[hybrid DFT (HSE06)] In2ZrS5 (P-3m1): limited density-of-states mass m_d for electrons with the HSE06 hybrid functional = 0.65 m_e